First-principles data

CeNa2Cl5 [Cmcm] by r2SCAN+U → mean atomic volume 31.8 Å³/atom
CoGdSi [P4/nmm] by r²SCAN → average atomic basin volume of gadolinium from Bader analysis 19.8 Å3, average atomic basin volume of cobalt from Bader analysis 13.4 Å3, average atomic basin volume of silicon from Bader analysis 19.4 Å3
UGaNaO5 [C2/c] by r²SCAN → distance between the nearest gallium and oxygen atoms 1.84 Å, distance between the nearest uranium and oxygen atoms 2.05 Å, distance between the nearest sodium and oxygen atoms 2.36 Å
Nb12RuIn3 [Pmmm] by r²SCAN → N_4d(EF) of Nb in states/(eV·Nb atom) 0.95, N_4d(EF) of Ru in states/(eV·Ru atom) 0.28, N_5s(EF) of In in states/(eV·In atom) 0.028, N_5p(EF) of In in states/(eV·In atom) 0.22
VScCa2O6 [P21/c] by HSE → calculated lowest direct bandgap 3.11 eV, calculated band gap with SOC 3.10 eV
ZnBa2Ge [P21/m] by r²SCAN → reflectivity at 450 nm 46 %, reflectivity at 550 nm 39 %, reflectivity at 633 nm 42 %, reflectivity at 650 nm 42 %
IrRh2La6N [R3] by r²SCAN → reflectivity at 450 nm 44 %, reflectivity at 550 nm 45 %, reflectivity at 633 nm 45 %, reflectivity at 650 nm 45 %
C22H14N4O4 [P-1] by HSE → calculated energy gap 1.98 eV
In8Cu [I4/mmm] by r²SCAN → ε2 at 3 eV excluding the intraband (Drude) term 5.0, ε2 at 5 eV excluding the intraband (Drude) term 1.2
Sr2MgAu3Zn4 [P-4m2] by r²SCAN → bare intraband plasma frequency ħω_p 5.23 eV, minimum Drude plasma frequency over polarization directions 3.85 eV, lowest plasmon energy 9.39 eV, −Re(ε)/Im(ε) at a wavelength of 633 nm 1.1, absorptance averaged over the solar spectrum in the opaque limit 27 %, T_lum (film thickness 10 nm) 33 %
ZrMgSe3 [P21/m] by r2SCAN+rVV10 → electron DOS effective mass 1.6 m_0, effective density of states in the conduction band at 300 K 5.2e+19 cm⁻³, CB1–CB2 separation 0.35 eV, hole effective mass 0.51 m_0, hole density-of-states effective mass 0.67 m_0, 300 K effective density of valence-band states NV 1.4e+19 cm⁻³
YCeLi2Se4 [P2/m] by r²SCAN → onset of opposite-spin states below the top of the valence band 1.38 eV, opposite-spin conduction band edge above the CBM 0.09 eV